Calculated properties

Within r2SCAN-D4/SMD//B3LYP-D4 with 12 explicit outer waters, the ligand exchange [Ge(C6H4O2)(OH)4]²⁻ + C6H6O2 → [Ge(C6H4O2)2(OH)2]²⁻ + 2 H2O in water (ligand, in any protonation state: catecholate) (remark: not checked against measurements, and ωB97M-V/SMD's mean absolute error on binding constants is 2.5 log units) is found to have a logarithmic equilibrium constant log K at 25 °C of 6.9.
the reaction of [TeO(OH)2(H2O)] with H4SiO4 in water to give [Te(H3SiO4)(OH)3] and H2O (ligand, in any protonation state: silicate) was studied in DLPNO-CCSD(T)/CBS//B3LYP-D4 plus ωB97M-V/SMD solvation with no outer waters (remark: not checked against measurements, and ωB97M-V/SMD's mean absolute error on binding constants is 9.3 log units), where its logarithmic equilibrium constant log K at 25 °C equals -0.8.
Within LC-ωPBE-D3(BJ)/SMD//B3LYP-D4 with no outer waters, the reaction of [TeO(OH)2(H2O)] with C2H5NO2 in water to give [TeO(C2H5NO2)(OH)2] and H2O (ligand, in any protonation state: glycinate) (remark: not checked against measurements, and ωB97M-V/SMD's mean absolute error on binding constants is 9.3 log units) is found to have a logarithmic equilibrium constant log K at 25 °C of 2.5.